Calculated properties

Task: estimate the PET-MAD-S 1.6 (machine-learned potential) result for LuNiGa5 (P4/mmm, #123) (+1.5% (001) biaxial strain).
Answer: total energy per atom referenced to zero strain 3.370 meV atom⁻¹ and average in-plane stress (tensile positive) 2.116 GPa

Task: estimate the GFN1-xTB (tight binding) result for Pb4MgSeTe4 (I4/mmm).
Answer: average volume per atom 28.5 Å³/atom

Task: estimate the PET-OMat-S (machine-learned potential) result for Sr3RuO6 (C2/m, #12) (-1% [100] uniaxial strain).
Answer: total energy per atom referenced to zero strain 0.625 meV atom⁻¹ and longitudinal stress in uniaxial tension (+) or compression (−) -1.336 GPa

Task: estimate the LDA result for Zn2GaIn (Pmma, #51) (in the Zn2GaAl lattice).
Answer: near-Fermi-level density of states (DOS, window half-width ≈ 0.2 eV) 0.301 states/eV per atom

Q: What does PBEsol give for zincblende HgS (+2.4% [110] uniaxial strain)?
A: The total energy per atom referenced to zero strain is 1.981 meV atom⁻¹ and the longitudinal stress in uniaxial tension (+) or compression (−) is 1.088 GPa.

Q: What does PET-OMAD-S (machine-learned potential) give for Ba2ZnWO6 (Fm-3m)?
A: The longitudinal wave velocity of the polycrystalline aggregate is 5.240 km/s, the speed of sound (shear waves, polycrystal) is 2.743 km/s and the Debye temperature (elastic) is 385.8 K.

Task: estimate the LAK result for TiPtIn (P6_3/mmc, #194).
Answer: computed energy band gap 0.00 eV

Task: estimate the r2SCAN result for AuAg (P2_1/m, #11).
Answer: speed of sound (shear waves, polycrystal) 1.445 km/s and Debye temperature (elastic) 187.6 K